First-principles data

- Cs2BaF4 [Cmmm, orthorhombic]: r2SCAN meta-GGA electronic dielectric constant 1.95, lowest optical phonon frequency 16 cm⁻¹, highest vibrational frequency 293 cm⁻¹
- B2SO6 [C2, monoclinic]: r2SCAN meta-GGA electronic dielectric constant 2.88
- ZnAl2SiP4 [Pc, monoclinic]: r2SCAN meta-GGA electronic dielectric constant 8.28
- NaTcSiO6 [F-43m]: r2SCAN meta-GGA electronic dielectric constant 9.13, lowest optical phonon frequency -106 cm⁻¹, top of the phonon spectrum at Γ with the LO–TO correction applied 978 cm⁻¹
- potassium nitrite [Cm, monoclinic]: r2SCAN meta-GGA electronic dielectric constant 2.11
- LiBiS2 [Pnma, orthorhombic]: r2SCAN meta-GGA electronic dielectric constant 6.72, wavenumber of the lowest optical phonon at the Γ point 15 cm⁻¹, top of the phonon spectrum at Γ with the LO–TO correction applied 426 cm⁻¹, average polar-mode frequency ⟨ω⟩ 108 cm⁻¹
- ordered Sr0.75Ca0.25F2 [Pm-3m, cubic]: r2SCAN meta-GGA electronic dielectric constant 2.17, lowest optical phonon frequency 113 cm⁻¹, highest vibrational frequency 409 cm⁻¹
- CsHgScTe3 [Cmcm, orthorhombic]: r2SCAN meta-GGA electronic dielectric constant 7.71, wavenumber of the lowest optical phonon at the Γ point 27 cm⁻¹, top of the phonon spectrum at Γ with the LO–TO correction applied 222 cm⁻¹, average polar-mode frequency ⟨ω⟩ 67 cm⁻¹